Mn$_{7}$ThO$_{12}$ in Im-3, double counting: following, kelvin: 600 / PBEsol+DMFT at 600 K / magnetic ions' share of the states at the poorer edge of the gap by DMFT, taken as 0 if there is no gap or a wide band sets it 0.0 % / mean lasting moment of the Mn atoms by DMFT 4.0 μB
Sr2TiVO6 in P4/mmm, double counting: following, kelvin: 600 / PBEsol+DMFT at 600 K / magnetic ions' share of the states at the poorer edge of the gap by DMFT, taken as 0 if there is no gap or a wide band sets it 0.0 %
CrF2 in P21/c, double counting: following, kelvin: 600 / PBEsol+DMFT at 600 K / magnetic ions' share of the states at the poorer edge of the gap by DMFT, taken as 0 if there is no gap or a wide band sets it 92 %
CaYFe$_{2}$Ni$_{2}$Ge$_{2}$Si$_{2}$ in P-4m2, double counting: fixed, kelvin: 600 / PBEsol+DMFT at 600 K with a fixed double counting / magnetic ions' share of the states at the poorer edge of the gap by DMFT, taken as 0 if there is no gap or a wide band sets it 0.0 %
LaCrC$_{2}$ in Amm2, double counting: fixed, kelvin: 600 / PBEsol+DMFT at 600 K with a fixed double counting / magnetic ions' share of the states at the poorer edge of the gap by DMFT, taken as 0 if there is no gap or a wide band sets it 0.0 %
MnB$_{2}$O$_{4}$ in C2/c, double counting: following, kelvin: 600 / PBEsol+DMFT at 600 K / magnetic ions' share of the states at the poorer edge of the gap by DMFT, taken as 0 if there is no gap or a wide band sets it 62 % / mean lasting moment of the Mn atoms by DMFT 4.9 μB
KCo2P2 in I4/mmm, double counting: fixed, kelvin: 600 / PBEsol+DMFT at 600 K with a fixed double counting / magnetic ions' share of the states at the poorer edge of the gap by DMFT, taken as 0 if there is no gap or a wide band sets it 0.0 %
Sr$_{3}$NiH$_{2}$O$_{3}$ in P4/mmm, double counting: following, kelvin: 600 / PBEsol+DMFT at 600 K / magnetic ions' share of the states at the poorer edge of the gap by DMFT, taken as 0 if there is no gap or a wide band sets it 0.0 %